{"compound": "amorphous SiO2 with 4.1 OH per nm²", "system": "band of the antisymmetric C-H stretch of CH3 bonded to N (mixed with the antisymmetric C-H stretch of CH3 bonded to C; the higher in wavenumber of 2 such; 2 modes per cell) at the reacting site before the step (O)2Hf(NEtMe)2* + H2O → (O)2Hf(NEtMe)(OH)* + HNEtMe (earlier: Hf(NEtMe)4 binds at O-H and loses NEtMe as HNEtMe, then the grafted group loses NEtMe as HNEtMe to another O-H), 1.5 nm² cell", "method": "DFT-PBEsol", "remark": "one small patch, and a learned potential made the glass", "mean bond length ⟨r⟩ of the stretching bonds [Å]": 1.103}
{"compound": "pristine Mo(110) slab", "system": "band of the C-H stretch of CH bonded to two C and Co (the lower in wavenumber of 2 such; 2 modes per cell) at the reacting site after the step CoCp(CO)2 → Co(C5H5)(CO)* + CO*, 1.1 nm² surface cell", "method": "DFT-PBEsol", "remark": "the product may have lower forms", "mean bond length ⟨r⟩ of the stretching bonds [Å]": 1.100}
{"compound": "amorphous InGaZnO4 surface carrying 6.9 × 10¹⁴ OH/cm²", "system": "band of the C-C stretch of CH3 bonded to C (mixed with the O-C stretch of CH bonded to two C and O; the lower in wavenumber of 2 such; one mode per cell) at the reacting site before the step O-AlMe(OiPr)* + H2O → O-Al(OH)(OiPr)* + CH4 (earlier: AlMe2(OiPr) monomer binds at O-H and loses Me as CH4), 1.2 nm² surface cell", "method": "rev-vdW-DF2", "remark": "one small patch, and a learned potential made the glass", "mean bond length ⟨r⟩ of the stretching bonds [Å]": 1.521}
{"compound": "otherwise hydrogen-terminated Si(110) surface", "system": "band of the Ge-Si stretch of SiH3 bonded to Ge (one mode per cell) at the reacting site after the step Si2H6(g) → SiH3* + SiH3* (at two bonded surface atoms (bare Si and bare Ge)), 1.3 nm² surface cell", "method": "r2SCAN+rVV10", "remark": "the product may have lower forms", "mean bond length ⟨r⟩ of the stretching bonds [Å]": 2.397, "Cartesian IFC between the bonded atoms in the bond direction [eV/Å²]": 7.8}